According to BLYP, Ca substituting for La in SrLaCu2Sb2 in P-3m1 (1 in 4) has a density of states N(E) averaged over approximately E_F ± 0.4 eV of 0.371 states/eV per atom.

According to HISS, RbHgSbSe₃ in P2₁/c, #14 has a calculated smallest direct gap of 2.533 eV.

Measurements on SiTe (amorphous) find an optical gap of 1.24 eV (mobility edge to mobility edge transition, pump-probe reflectivity). According to r²SCAN+D4, SiTe in Cmc21 has a calculated largest gap near E_F of 0.649 eV and a calculated energy gap between occupied and unoccupied states of 0.649 eV.

At the r2SCAN level, Au2InSn3 in P-6m2 shows a cell parameter a of 4.384 Å and a c lattice constant of 18.02 Å.

At the PBEsol level, neutral V_Se (next to 1 Cd, 1 Mg and 2 Zn) in MgCd₂ZnSe₄ in Pm, #6 (32-atom host supercell, chemical potentials taken from the elemental phases) shows an E_f of 3.23 eV.

According to r2SCAN, a neutral N interstitial in Mg3AgIn12 in P4/mmm (32-atom cell) has a largest displacement of a host atom of 0.370 Å.

At the r²SCAN+rVV10 level, neutral Teᵢ in GeSb₂Te₄ in Pbam, #55 (28-atom supercell) shows a largest displacement of a host atom of 0.388 Å.

At the HSE06 level, a (001) slab of TiIn in Pmma, #51 (t_film = 10.2 Å) shows a workfunction of 4.75 eV.